Relaxed structures from a DFT study of these cases:
- an O vacancy with added H near the interface of amorphous HfO2 on monolayer MoS2
- an O vacancy near the interface of amorphous HfO2 on monolayer MoS2

They can include metastable forms and reference structures, such as a clean host or a free molecule. Learned potentials proposed many of the starting structures, and made any amorphous part.

A periodic cell (H9Hf46Mo16O95S32, charge +2, net moment 1 μB), relaxed in r2SCAN+rVV10:
198
Lattice="12.6898 0 0 0 10.9897 0 0 0 19.6023" pbc="T T T"
S 11.026 1.45 1.541
S 7.787 1.45 1.51
S 9.416 4.164 1.512
S 12.622 4.168 1.544
S 1.507 6.936 1.541
S 7.79 6.936 1.498
S 11.013 6.913 1.47
S 9.419 9.707 1.487
S 12.633 9.711 1.492
S 1.503 1.459 1.59
S 4.63 1.467 1.598
S 3.066 4.194 1.622
S 6.203 4.189 1.558
S 4.621 6.965 1.594
S 3.086 9.716 1.561
S 6.215 9.716 1.558
Mo 9.388 0.537 3.046
Mo 9.398 6.016 3.028
Mo 7.815 8.771 3.05
Mo 11.031 8.766 3.004
Mo 6.239 0.534 3.118
Mo 12.599 0.511 3.106
Mo 7.82 3.283 3.072
Mo 10.998 3.291 3.089
Mo 3.063 6.031 3.148
Mo 6.234 6.031 3.099
Mo 12.59 6.017 3.065
Mo 1.489 8.772 3.082
Mo 4.658 8.791 3.128
Mo 3.058 0.532 3.152
Mo 1.483 3.278 3.164
Mo 4.651 3.293 3.162
S 10.968 6.939 4.55
S 9.439 9.657 4.541
S 10.951 1.435 4.616
S 7.839 1.461 4.638
S 9.403 4.214 4.62
S 7.847 6.952 4.607
S 12.584 9.653 4.597
S 1.46 1.428 4.71
S 4.662 1.444 4.698
S 3.071 4.216 4.739
S 6.276 4.211 4.663
S 12.559 4.221 4.659
S 1.453 6.951 4.657
S 4.674 6.954 4.676
S 3.055 9.669 4.676
S 6.273 9.685 4.667
H 11.302 7.86 6.555
H 8.885 10.014 6.64
H 5.033 1.283 7.008
H 8.916 3.471 7.105
O 12.007 7.804 7.218
O 11.761 10.694 7.17
O 11.898 2.518 7.335
H 6.191 5.463 7.311
O 8.998 10.675 7.337
Hf 10.53 1.161 7.386
O 6.671 6.282 7.512
O 3.437 6.562 7.615
O 5.248 3.892 7.835
O 8.826 2.889 7.883
O 1.271 4.853 7.946
O 1.781 9.9 7.9
O 4.166 9.907 7.906
O 5.129 1.181 7.978
O 2.566 2.65 8.1
Hf 3.43 4.664 8.149
Hf 12.531 6.157 8.33
Hf 2.843 0.586 8.38
O 11.126 4.82 8.444
Hf 3.124 8.25 8.542
O 7.479 8.895 8.513
Hf 12.552 9.48 8.451
Hf 0.554 3.01 8.647
Hf 6.661 2.743 8.655
Hf 5.948 10.161 8.761
O 1.12 7.689 8.957
O 7.358 0.687 9.167
O 10.374 0.677 9.335
O 0.901 1.077 9.251
Hf 7.131 6.926 9.258
O 9.113 6.364 9.388
O 10.672 8.809 9.441
Hf 9.052 9.988 9.374
O 5.17 7.971 9.465
O 7.405 4.479 9.578
Hf 9.566 4.344 9.663
O 3.598 5.135 10.116
O 3.129 0.259 10.273
O 12.207 6.418 10.344
O 11.227 3.123 10.446
O 0.405 9.734 10.426
O 5.895 2.534 10.46
O 0.997 3.705 10.507
O 2.935 8.199 10.636
O 5.716 10.518 10.674
O 8.571 2.657 10.843
O 8.405 8.466 10.844
Hf 10.15 7.283 10.957
O 6.346 6.187 11.089
Hf 1.11 0.54 11.237
Hf 10.276 1.532 11.226
Hf 4.459 6.896 11.21
Hf 0.795 7.897 11.165
O 8.809 10.914 11.237
Hf 7.026 1.019 11.363
O 10.255 5.252 11.393
Hf 6.719 4.141 11.606
Hf 2.751 3.986 11.697
Hf 12.216 4.628 11.714
Hf 4.007 10.187 11.842
O 1.444 5.553 12.012
O 11.605 8.161 12.086
O 12.013 0.787 12.161
O 1.987 2.136 12.291
O 4.817 4.147 12.368
O 5.088 8.525 12.389
O 2.068 10.266 12.472
Hf 8.221 9.264 12.745
O 4.599 0.635 12.932
O 6.884 2.398 12.954
O 8.139 4.67 12.991
O 9.262 7.359 12.979
O 1.471 7.919 13.019
O 3.692 6.483 13.072
O 7.085 10.841 13.117
O 9.766 1.703 13.199
O 12.352 3.534 13.368
O 9.926 9.818 13.462
O 2.679 4.092 13.749
O 12.159 6.122 13.672
Hf 11.11 0.375 14.124
Hf 1.718 6.122 14.052
Hf 11.02 7.938 14.074
Hf 1.322 2.53 14.249
O 5.982 5.925 14.176
Hf 8.52 3.017 14.261
Hf 4.962 7.705 14.296
O 7.123 8.291 14.324
Hf 5.889 0.883 14.437
Hf 8.02 6.277 14.386
Hf 1.564 9.466 14.395
Hf 4.601 4.475 14.497
O 12.213 9.618 14.474
O 1.726 0.514 14.724
O 3.517 9.074 14.81
O 4.722 2.467 15.111
O 9.969 6.165 15.133
Hf 11.536 4.78 15.231
O 12.416 1.715 15.351
O 10.177 3.246 15.416
O 0.899 4.576 15.392
O 1.245 7.57 15.389
O 7.493 1.785 15.491
O 7.78 4.519 15.481
O 3.424 5.921 15.46
O 5.662 10.314 15.635
O 10.135 0.532 15.788
O 9.931 8.697 15.839
O 2.214 2.583 16.156
O 5.212 7.807 16.318
O 7.817 6.926 16.436
O 11.943 6.518 16.47
O 5.244 4.492 16.567
Hf 7.029 8.88 16.585
O 1.6 9.656 16.659
Hf 1.243 0.689 16.776
Hf 3.865 9.501 16.838
Hf 11.187 2.06 17.055
Hf 4.199 2.438 17.107
Hf 10.121 7.111 17.118
O 8.041 10.523 17.075
O 11.773 4.056 17.19
O 3.309 0.513 17.316
Hf 7.178 5.059 17.317
Hf 0.768 7.731 17.293
O 12.023 0.097 17.398
Hf 1.173 3.98 17.358
Hf 10.206 10.175 17.356
Hf 7.713 1.534 17.486
Hf 3.765 5.993 17.464
O 3.034 7.909 17.79
O 5.776 1.565 17.896
O 1.589 5.928 17.866
O 11.546 8.468 17.938
O 0.488 2.186 18.035
O 3.217 3.999 18.041
O 7.827 3.419 18.081
O 5.617 9.414 18.12
O 9.703 1.228 18.18
O 9.109 5.663 18.215
O 8.872 8.52 18.212
O 5.643 6.062 18.481
H 5.806 10.24 18.589
H 9.481 4.917 18.704
H 5.794 6.734 19.158
H 8.741 8.372 19.156

A periodic cell (H9Hf46Mo16O95S32, charge +1), relaxed in r2SCAN+rVV10:
198
Lattice="12.6898 0 0 0 10.9897 0 0 0 19.6023" pbc="T T T"
S 7.748 1.491 1.409
S 9.412 4.164 1.543
S 11.008 6.915 1.496
S 7.796 6.967 1.523
S 9.436 9.738 1.539
S 12.642 9.705 1.527
S 10.98 1.406 1.606
S 1.503 1.47 1.59
S 4.639 1.466 1.63
S 3.056 4.205 1.645
S 6.202 4.199 1.581
S 12.603 4.16 1.573
S 1.501 6.936 1.571
S 4.628 6.982 1.621
S 3.091 9.718 1.588
S 6.224 9.741 1.592
Mo 11.066 8.749 3.048
Mo 12.646 0.508 3.132
Mo 6.327 0.605 3.142
Mo 9.204 0.622 3.087
Mo 7.806 3.237 3.099
Mo 10.991 3.278 3.122
Mo 9.39 6.035 3.058
Mo 12.578 6.014 3.098
Mo 6.247 6.05 3.123
Mo 1.498 8.772 3.116
Mo 7.83 8.791 3.09
Mo 3.032 0.54 3.173
Mo 1.473 3.276 3.19
Mo 4.645 3.307 3.18
Mo 3.065 6.042 3.177
Mo 4.652 8.809 3.161
S 10.915 1.4 4.632
S 10.963 6.93 4.598
S 7.852 6.974 4.642
S 9.456 9.699 4.579
S 12.604 9.66 4.633
S 4.667 1.453 4.699
S 6.271 4.219 4.683
S 9.395 4.21 4.65
S 12.546 4.21 4.691
S 1.45 6.947 4.69
S 4.684 6.967 4.703
S 3.062 9.68 4.71
S 6.277 9.717 4.714
S 1.467 1.442 4.764
S 7.809 1.531 4.808
S 3.065 4.222 4.764
H 11.365 7.95 6.562
H 8.809 9.998 6.682
H 4.956 1.49 6.887
H 8.88 3.513 7.102
H 6.18 5.549 7.193
O 12.05 7.856 7.242
O 11.612 10.641 7.22
Hf 10.403 1.14 7.336
O 11.777 2.481 7.402
O 8.778 10.656 7.398
O 6.773 6.266 7.458
O 3.327 6.517 7.543
O 5.086 1.251 7.832
O 5.181 3.938 7.811
O 8.78 2.965 7.905
O 1.81 9.864 7.857
O 1.191 4.794 7.968
O 2.501 2.61 8.11
Hf 3.35 4.636 8.122
O 4.224 9.864 8.063
Hf 2.841 0.555 8.341
Hf 12.515 6.168 8.32
O 11.078 4.871 8.404
Hf 12.597 9.528 8.472
Hf 6.096 10.364 8.511
Hf 6.61 2.84 8.649
Hf 3.165 8.164 8.577
O 7.413 8.87 8.612
Hf 0.473 2.955 8.673
O 1.145 7.669 8.993
O 7.294 0.879 9.172
O 0.836 0.988 9.214
O 10.273 0.683 9.323
Hf 7.075 6.877 9.257
O 9.099 6.379 9.422
O 5.061 7.541 9.439
Hf 9.074 9.937 9.425
O 10.698 8.806 9.477
Hf 9.547 4.372 9.633
O 7.353 4.546 9.58
O 3.534 5.09 10.094
O 3.1 0.298 10.241
O 12.21 6.382 10.339
O 11.221 3.121 10.387
O 5.833 2.603 10.469
O 0.984 3.626 10.535
O 0.449 9.705 10.463
O 5.705 10.427 10.452
O 2.984 8.188 10.687
O 8.556 2.765 10.861
O 8.455 8.476 10.886
Hf 10.157 7.261 10.987
Hf 1.109 0.532 11.233
Hf 10.19 1.564 11.196
O 6.424 6.205 11.203
Hf 0.82 7.847 11.165
O 8.697 10.953 11.211
Hf 4.487 6.745 11.265
Hf 6.823 0.987 11.364
O 10.259 5.23 11.404
Hf 6.759 4.155 11.62
Hf 2.736 3.946 11.683
Hf 12.212 4.606 11.702
Hf 4.029 10.122 11.697
O 1.464 5.552 11.996
O 11.986 0.807 12.103
O 11.634 8.133 12.087
O 2.012 2.104 12.317
O 4.804 4.315 12.327
O 5.133 8.516 12.339
O 2.153 10.297 12.473
O 4.848 0.636 12.643
Hf 8.248 9.291 12.759
O 6.86 2.431 12.957
O 8.154 4.684 13.03
O 9.291 7.365 13.007
O 1.476 7.929 13.022
O 9.758 1.721 13.189
O 3.698 6.543 13.214
O 7.149 10.869 13.167
O 12.361 3.526 13.358
O 9.975 9.833 13.42
O 2.681 4.099 13.727
O 12.171 6.118 13.683
Hf 11.128 0.404 14.087
Hf 1.72 6.126 14.066
Hf 11.053 7.949 14.076
O 5.985 5.98 14.24
Hf 1.335 2.541 14.255
Hf 8.51 3.015 14.269
Hf 5.024 7.804 14.28
O 7.166 8.32 14.343
Hf 5.886 0.907 14.415
Hf 8.037 6.29 14.404
Hf 1.587 9.478 14.382
Hf 4.586 4.54 14.514
O 12.239 9.647 14.451
O 1.751 0.525 14.725
O 3.525 9.091 14.824
O 4.686 2.475 15.052
Hf 11.533 4.781 15.236
O 9.98 6.17 15.156
O 12.427 1.717 15.339
O 10.178 3.243 15.409
O 0.89 4.563 15.39
O 1.244 7.579 15.392
O 7.462 1.784 15.493
O 7.79 4.528 15.497
O 3.338 5.813 15.554
O 5.655 10.318 15.592
O 10.15 0.531 15.756
O 9.963 8.7 15.826
O 2.217 2.592 16.161
O 5.215 7.829 16.314
O 11.954 6.51 16.489
O 7.832 6.943 16.457
O 5.248 4.468 16.573
Hf 7.033 8.889 16.601
O 1.608 9.659 16.663
Hf 1.252 0.691 16.773
Hf 3.861 9.499 16.851
Hf 11.19 2.059 17.042
O 8.046 10.535 17.042
Hf 4.197 2.457 17.084
Hf 10.135 7.123 17.131
O 11.769 4.053 17.19
O 3.314 0.517 17.305
Hf 7.189 5.066 17.329
Hf 0.775 7.732 17.304
Hf 10.216 10.187 17.333
O 12.031 0.1 17.383
Hf 1.168 3.983 17.363
Hf 7.7 1.533 17.51
Hf 3.746 5.97 17.511
O 3.028 7.9 17.795
O 5.761 1.577 17.875
O 1.575 5.923 17.906
O 11.563 8.477 17.933
O 0.488 2.186 18.026
O 7.843 3.42 18.067
O 3.21 3.982 18.067
O 5.619 9.43 18.117
O 9.71 1.222 18.153
O 9.117 5.671 18.223
O 8.897 8.551 18.214
O 5.646 6.053 18.485
H 9.486 4.949 18.749
H 5.8 10.211 18.66
H 5.791 6.671 19.216
H 8.81 8.484 19.176

A periodic cell (H9Hf46Mo16O95S32, charge +1), relaxed in r2SCAN+rVV10:
198
Lattice="12.6898 0 0 0 10.9897 0 0 0 19.6023" pbc="T T T"
S 1.632 1.421 1.505
S 7.849 1.417 1.489
S 9.487 4.114 1.515
S 12.687 4.114 1.54
S 1.574 6.908 1.534
S 7.855 6.889 1.512
S 11.079 6.863 1.46
S 9.47 9.654 1.496
S 12.675 9.705 1.522
S 4.704 1.422 1.603
S 11.091 1.366 1.558
S 3.131 4.153 1.629
S 6.273 4.155 1.57
S 4.703 6.942 1.608
S 3.151 9.68 1.572
S 6.277 9.683 1.573
Mo 9.481 5.979 3.038
Mo 11.051 8.692 3.014
Mo 6.33 0.518 3.128
Mo 9.397 0.477 3.055
Mo 0.091 0.58 3.106
Mo 7.888 3.225 3.08
Mo 11.056 3.216 3.088
Mo 3.143 6.017 3.147
Mo 6.303 5.994 3.119
Mo 12.659 5.986 3.055
Mo 1.551 8.739 3.082
Mo 7.875 8.723 3.065
Mo 4.717 8.758 3.147
Mo 3.112 0.511 3.16
Mo 1.556 3.162 3.151
Mo 4.726 3.243 3.165
S 11.001 1.365 4.626
S 9.478 4.154 4.628
S 12.63 4.17 4.624
S 7.919 6.903 4.626
S 11.05 6.887 4.572
S 9.494 9.605 4.56
S 12.634 9.657 4.573
S 4.732 1.405 4.711
S 7.917 1.432 4.679
S 3.131 4.167 4.723
S 6.344 4.164 4.675
S 1.516 6.92 4.651
S 4.74 6.922 4.699
S 3.107 9.636 4.684
S 6.334 9.654 4.688
S 1.592 1.405 4.814
H 0.939 4.594 6.479
H 11.428 7.559 6.624
H 8.855 9.98 6.659
H 8.829 3.43 7.072
O 11.713 10.673 7.2
Hf 10.468 1.155 7.322
O 11.822 2.544 7.308
H 6.181 5.498 7.306
O 12.086 7.621 7.34
O 8.96 10.657 7.343
O 1.153 4.698 7.433
O 6.645 6.322 7.52
O 3.264 6.536 7.705
O 5.178 3.949 7.841
O 8.767 2.885 7.88
O 4.168 9.892 7.891
O 1.782 9.919 7.987
O 5.038 1.187 8.247
Hf 3.4 4.623 8.217
O 2.535 2.719 8.319
Hf 2.961 0.649 8.381
Hf 12.535 9.418 8.4
O 11.097 4.895 8.479
Hf 6.514 2.655 8.618
Hf 12.669 6.034 8.568
Hf 3.104 8.28 8.581
O 7.44 8.947 8.566
Hf 0.39 2.946 8.707
Hf 5.91 10.283 8.765
O 1.128 7.682 9.098
O 7.403 0.724 9.209
O 10.326 0.744 9.317
O 0.857 1.119 9.294
Hf 7.091 6.989 9.255
O 9.055 6.385 9.442
O 10.645 8.817 9.447
Hf 9.044 10.016 9.39
O 5.131 7.954 9.471
Hf 9.489 4.376 9.608
O 7.367 4.46 9.563
O 0.882 4.515 9.904
O 3.685 5.163 10.18
O 3.086 0.273 10.305
O 11.501 3.042 10.422
O 0.307 9.806 10.384
O 5.932 2.551 10.509
O 12.143 6.557 10.509
O 2.941 8.284 10.688
O 5.701 10.56 10.709
O 8.684 2.746 10.882
O 8.402 8.511 10.879
Hf 10.141 7.298 10.99
O 6.357 6.214 11.114
Hf 1.077 0.539 11.218
Hf 10.319 1.556 11.225
Hf 4.474 6.954 11.209
Hf 0.748 8.054 11.217
O 8.853 10.953 11.273
Hf 7.065 1.032 11.367
O 10.263 5.202 11.351
Hf 6.767 4.168 11.592
Hf 12.231 4.665 11.652
Hf 2.914 4.05 11.762
Hf 3.987 10.206 11.851
O 1.783 2.374 12.042
O 1.459 5.413 12.104
O 11.549 8.293 12.145
O 12.014 0.778 12.217
O 4.881 4.112 12.437
O 5.079 8.546 12.425
O 2.006 10.236 12.449
Hf 8.203 9.267 12.775
O 4.481 0.638 13.022
O 6.909 2.387 12.958
O 8.15 4.68 13.016
O 3.678 6.441 13.045
O 9.25 7.355 12.996
O 1.472 7.898 13.042
O 7.024 10.828 13.096
O 9.771 1.714 13.209
O 12.279 3.579 13.363
O 9.875 9.837 13.539
O 12.133 6.164 13.665
O 2.752 4.015 13.807
Hf 11.085 0.378 14.143
Hf 1.729 6.117 14.075
Hf 11.004 7.952 14.113
Hf 1.254 2.581 14.213
O 5.974 5.942 14.185
Hf 8.509 3.012 14.278
Hf 4.938 7.698 14.311
O 7.109 8.296 14.349
Hf 5.873 0.878 14.444
Hf 8.006 6.281 14.407
Hf 1.548 9.475 14.402
O 12.2 9.622 14.522
Hf 4.643 4.464 14.56
O 1.671 0.558 14.654
O 3.506 9.096 14.812
O 4.749 2.465 15.164
Hf 11.511 4.795 15.202
O 9.942 6.164 15.16
O 12.388 1.764 15.357
O 10.151 3.265 15.437
O 0.886 4.579 15.357
O 1.266 7.58 15.399
O 7.483 1.775 15.508
O 7.73 4.514 15.491
O 3.44 5.946 15.457
O 5.656 10.327 15.662
O 10.118 0.558 15.812
O 9.894 8.702 15.871
O 2.179 2.595 16.133
O 5.196 7.82 16.323
O 11.934 6.567 16.43
O 7.801 6.922 16.459
O 5.233 4.513 16.599
Hf 7.025 8.878 16.613
O 1.591 9.689 16.636
Hf 1.214 0.723 16.744
Hf 3.858 9.52 16.844
Hf 11.16 2.088 17.069
Hf 4.175 2.433 17.132
Hf 10.116 7.12 17.143
O 8.03 10.526 17.093
O 11.764 4.093 17.17
O 3.285 0.53 17.299
Hf 1.156 3.992 17.346
Hf 7.177 5.064 17.347
Hf 0.757 7.757 17.293
O 12.014 0.117 17.383
Hf 10.192 10.193 17.38
Hf 7.693 1.531 17.512
Hf 3.752 6.012 17.477
O 1.57 5.947 17.838
O 3.013 7.93 17.786
O 5.757 1.596 17.923
O 11.534 8.483 17.945
O 0.465 2.205 18.023
O 3.188 4.017 18.027
O 7.844 3.418 18.075
O 5.602 9.391 18.134
O 9.693 1.228 18.195
O 9.104 5.669 18.235
O 8.854 8.523 18.229
O 5.629 6.067 18.488
H 5.798 10.14 18.713
H 9.469 4.951 18.771
H 5.759 6.672 19.234
H 8.723 8.394 19.178

A periodic cell (H9Hf46Mo16O95S32, net moment 1 μB), relaxed in r2SCAN+rVV10:
198
Lattice="12.6898 0 0 0 10.9897 0 0 0 19.6023" pbc="T T T"
S 7.742 1.445 1.511
S 10.957 1.45 1.549
S 6.16 4.187 1.534
S 9.364 4.168 1.521
S 12.545 4.173 1.534
S 1.437 6.935 1.524
S 7.746 6.936 1.498
S 10.95 6.917 1.482
S 3.023 9.707 1.535
S 6.164 9.71 1.548
S 9.361 9.711 1.504
S 12.559 9.702 1.492
S 1.429 1.448 1.558
S 4.575 1.456 1.555
S 3.004 4.19 1.577
S 4.566 6.963 1.567
Mo 9.343 6.018 3.041
Mo 10.967 8.762 3.02
Mo 3.002 0.532 3.113
Mo 6.171 0.537 3.099
Mo 9.334 0.538 3.065
Mo 12.532 0.509 3.095
Mo 1.422 3.274 3.124
Mo 4.593 3.281 3.115
Mo 7.761 3.28 3.066
Mo 10.943 3.286 3.096
Mo 3.005 6.026 3.112
Mo 6.175 6.028 3.078
Mo 12.532 6.018 3.065
Mo 1.431 8.768 3.067
Mo 4.595 8.787 3.106
Mo 7.755 8.769 3.052
S 10.906 1.434 4.641
S 7.761 1.459 4.634
S 6.199 4.206 4.638
S 9.342 4.209 4.624
S 12.518 4.215 4.649
S 1.413 6.945 4.639
S 4.609 6.947 4.65
S 7.775 6.946 4.606
S 10.92 6.939 4.572
S 12.532 9.648 4.599
S 9.37 9.654 4.556
S 1.403 1.427 4.66
S 4.593 1.448 4.669
S 3.021 4.2 4.684
S 2.998 9.678 4.653
S 6.201 9.688 4.651
H 8.983 10.124 6.648
H 11.349 7.433 6.795
H 8.983 3.413 7.127
H 2.355 2.02 7.304
O 12.142 7.514 7.346
O 11.866 10.68 7.273
O 9.113 10.778 7.348
O 12.056 2.568 7.411
H 6.261 5.438 7.37
Hf 10.676 1.207 7.501
O 1.556 4.7 7.62
O 6.638 6.313 7.558
O 3.576 6.641 7.615
O 5.265 3.869 7.77
O 8.928 2.832 7.907
O 4.243 9.821 7.859
O 1.864 9.802 7.996
Hf 3.562 4.763 8.249
O 5.071 1.114 8.266
Hf 3.056 0.505 8.401
O 11.008 4.984 8.359
Hf 12.604 9.292 8.392
Hf 0.943 2.905 8.501
Hf 0.064 5.849 8.544
O 7.511 8.983 8.479
Hf 6.546 2.605 8.648
Hf 3.209 8.227 8.649
Hf 5.938 10.222 8.845
O 1.258 7.515 9.065
O 7.435 0.688 9.22
O 1.069 1.089 9.278
Hf 7.159 7.05 9.253
O 10.415 0.733 9.413
O 9.068 6.414 9.41
O 10.668 8.847 9.395
Hf 9.066 10.061 9.382
O 2.939 3.14 9.512
O 7.43 4.386 9.544
Hf 9.568 4.39 9.602
O 5.243 8.075 9.573
O 0.567 4.273 9.946
O 3.644 5.524 10.142
O 3.146 0.143 10.336
O 0.392 9.702 10.35
O 12.151 6.543 10.427
O 5.904 2.536 10.514
O 11.103 3.19 10.58
O 3.015 8.267 10.776
O 8.404 8.531 10.836
O 5.75 10.568 10.78
Hf 10.168 7.347 10.929
O 8.525 2.651 10.996
O 6.462 6.215 11.079
Hf 1.119 0.483 11.206
Hf 0.827 7.932 11.177
Hf 10.272 1.562 11.305
Hf 4.575 6.938 11.303
O 8.832 10.929 11.291
Hf 7.067 1.065 11.422
Hf 2.893 3.968 11.43
O 10.209 5.335 11.376
Hf 6.806 4.159 11.55
Hf 12.145 4.688 11.679
Hf 4.02 10.151 11.888
O 1.48 5.413 11.968
O 1.755 2.279 12.064
O 11.597 8.254 12.117
O 12.01 0.743 12.182
O 4.833 4.265 12.248
O 5.226 8.574 12.474
O 2.034 10.22 12.481
Hf 8.217 9.284 12.755
O 6.817 2.432 13.029
O 8.166 4.667 13.021
O 9.243 7.383 12.978
O 1.458 7.868 13.034
O 4.503 0.599 13.064
O 3.717 6.555 13.139
O 7.103 10.876 13.173
O 9.773 1.682 13.285
O 12.273 3.55 13.361
O 9.915 9.821 13.508
O 12.146 6.121 13.614
O 2.761 3.998 13.656
Hf 1.768 6.06 13.99
Hf 11.142 0.347 14.138
Hf 1.296 2.576 14.138
Hf 11.018 7.93 14.059
O 5.993 5.939 14.167
Hf 8.505 3.008 14.282
Hf 5.01 7.738 14.338
Hf 4.616 4.452 14.444
Hf 8.029 6.275 14.388
O 7.161 8.304 14.39
Hf 1.569 9.433 14.389
Hf 5.878 0.869 14.464
O 12.22 9.577 14.535
O 1.676 0.524 14.65
O 3.533 9.09 14.815
O 4.76 2.485 15.123
O 9.97 6.156 15.122
Hf 11.537 4.765 15.171
O 12.415 1.747 15.338
O 0.912 4.548 15.305
O 1.337 7.517 15.375
O 7.501 1.774 15.535
O 10.159 3.258 15.453
O 7.778 4.517 15.497
O 3.408 5.803 15.464
O 5.682 10.276 15.662
O 10.154 0.522 15.805
O 9.904 8.696 15.865
O 2.233 2.581 16.091
O 11.962 6.545 16.388
O 5.216 7.777 16.357
O 7.828 6.913 16.463
O 5.264 4.494 16.574
Hf 7.06 8.871 16.609
O 1.613 9.661 16.628
Hf 1.251 0.706 16.707
Hf 3.873 9.501 16.841
Hf 11.198 2.075 17.038
Hf 4.206 2.447 17.09
O 11.809 4.078 17.148
Hf 10.146 7.101 17.105
O 8.054 10.515 17.139
Hf 0.797 7.718 17.248
O 3.315 0.515 17.277
Hf 1.2 3.972 17.286
Hf 7.182 5.054 17.328
O 12.049 0.105 17.389
Hf 3.78 5.978 17.443
Hf 10.232 10.173 17.36
Hf 7.722 1.534 17.514
O 1.597 5.912 17.831
O 3.034 7.902 17.782
O 5.773 1.562 17.898
O 11.575 8.452 17.922
O 0.516 2.198 17.996
O 3.221 3.988 18.031
O 7.822 3.418 18.12
O 5.62 9.407 18.137
O 9.727 1.245 18.186
O 9.143 5.647 18.21
O 8.911 8.498 18.235
O 5.645 6.049 18.497
H 5.812 10.239 18.592
H 9.511 4.896 18.692
H 5.791 6.742 19.154
H 8.785 8.337 19.178
